First-principles data

Ni1 O6 Po1 Sr2 (Fm-3m) / HSE06 / heat of formation: -1.75 eV/atom
Ag1 S4 Ti2 (C2/c) / r2SCAN / mean atomic volume: 19.0 A^3/atom